Simulation summary

| Crystal | Symmetry | Case | Functional | Remark | Result | experimental value |
|---|---|---|---|---|---|---|
| trigonal Nb₂ZrTe₆ | P3̄1m | - | rev-vdW-DF2 | - | theoretical density 7.05 g/cm³; energy above the convex hull of competing phases 45 meV/atom; total DOS at the Fermi energy 0.66 per eV per atom | - |
| orthorhombic BiNiHf(0 0 1) surface | Pmma | - | DFT-r2SCAN | - | ΔE_H* (r2SCAN) 0.478 eV | - |
| cubic Bi₄Ag₃Dy₃ | I4̄3d | - | the study of doping limits (r2SCAN, against HSE06's band edges) | - | E_pin(p-type) − E_VBM -0.30 eV; n-type Fermi-level limit below E_C 0.41 eV | - |
| Co4Rh | P21/m | - | DFT-r2SCAN | - | largest atom-resolved magnetic moment 2.02 μ_B; saturation magnetisation μ_0M_s 1.67 T; modulus of the electron spin polarization P(E_F) 65 %; FM stabilisation energy against the most favourable competing order 111 meV per magnetic atom | - |
| orthorhombic Ga₃Zn₃Sc₂ | Pmmm | silicon interstitial defect (Siᵢ) | DFT-r2SCAN | - | change in total magnetization of the cell upon insertion of one Si atom 0.00 μ_B | - |
| ScInS3 | Cmc21 | - | G0W0@r2SCAN, before the exciton | - | computed E_g (G0W0, no excitonic correction) 3.32 eV | - |
| monoclinic Mn₂LiI₆ | C2/m | - | r2SCAN+rVV10 | - | net magnetization 1.0 μB/atom | - |
| monoclinic Ca₃Si₂P₄ | P2₁/c | start: r²SCAN | G0W0@r2SCAN | - | minimum direct G0W0 band gap (r2SCAN starting point) 1.89 eV; offset of the smallest direct gap above the band gap in G0W0 starting from r2SCAN 0.02 eV | - |
| monoclinic Ga₃₁FeSb₂₄As₈ | Cm | - | r2SCAN+rVV10 | - | largest atom-resolved magnetic moment 3.38 μ_B; saturation magnetisation μ_0M_s 0.00 T; FM stabilisation energy against the most favourable competing order -19 meV per magnetic atom | - |
| orthorhombic NiMoSi | Pnma | - | DFT-r2SCAN | - | V/N 13 A^3/atom | - |
| Zr3Cd3O | Fd-3m | compare: mixture | DFT (LDA) | - | DFT-LDA bandgap E_g 0.00 eV | - |
| orthorhombic potassium ruthenate (K₂RuO₄) | Pnma | - | DFT-HSE06 | - | computed E_g (direct) 2.66 eV | - |
| orthorhombic CoScSi(2 0 1) surface | Pnma | - | DFT-r2SCAN | - | surface energy γ 1.9 J m⁻² | - |
| tetragonal ZrMgN₂ | I4₁/amd | - | HSE06+D3 | - | V/N 11 A^3/atom | - |
| orthorhombic samarium chromite | - | - | DFT-r2SCAN | without LO-TO splitting | highest Γ-point phonon frequency 712 cm^-1 | - |
| LiGa(BO3)(OH)·H2O | Cc | - | r2SCAN+rVV10 | - | E_form -1.9 eV/atom | - |
| VMoC | P3m1 | interstitial Mg | DFT-r2SCAN | with the framework broken | Mg binding energy (one added atom) -5.73 eV | - |
| Ti3Ru4Si | R-3m | (12-38) surface | DFT-r2SCAN | - | WF 3.9 eV | - |
| cubic InCo₁₆Si₁₅ | Fm3̄m | - | DFT-r2SCAN | - | net magnetization 0.5 μB/atom | - |
| monoclinic GeSi₂As₃ | Cm | - | r2SCAN+D4 | - | E_exf 14.6 meV/Å^2; exfoliation energy per unit area without the van der Waals term 3.27 meV/Å^2 | - |
| tetragonal Al₃AgSb₂Te₂ | P4̄m2 | - | DFT-HSE06 | - | computed E_g (direct) 1.57 eV; computed band gap in the presence of spin-orbit coupling 1.38 eV | - |
| triclinic TiMg₄N₄ | P1̄ | - | evGW0 | - | computed bandgap 3.1 eV | - |
| Bi8In3Nb4SbO28 | P2/m | no spin | DFT-HSE06 | - | computed bandgap 1.7 eV | - |
| Ca2Sn2O5Cl2 | I4/mmm | - | r2SCAN+rVV10 | - | net magnetization 0.0 μB/atom | - |
| tetragonal barium titanate | P4mm | - | DFT-r2SCAN | - | electronic part of the relative permittivity at the r²SCAN level 5.45 | electronic permittivity 5.76 (approximate, square of visible refractive index 2.4) |
| monoclinic GeSiSe₃ | P2₁/c | - | r2SCAN+D4 | - | V/N 27 A^3/atom | - |
| rhombohedral TaPrBa₂O₆ | R3̄ | - | DFT-r2SCAN | 4f moments left out | net magnetization 0.0 μB/atom | - |
| CoS2 | Pa-3 | (100) surface | DFT-r2SCAN | - | surface energy γ 0.5 J m⁻² | - |
| monoclinic PdTa₁₈Ge₁₁(2 0 1̄) surface | C2 | - | DFT-r2SCAN | - | surface energy γ 1.9 J m⁻² | - |
| BaPbI4 | C2/m | - | r2SCAN+rVV10 | - | net magnetization 0.0 μB/atom | - |
| Na2GeS3 | P21/c | - | r2SCAN+rVV10 | - | B_0 23 GPa | - |
| Ga₂Ca₂GeO₇ melilite | - | - | DFT-r2SCAN | - | V/N 13 A^3/atom | - |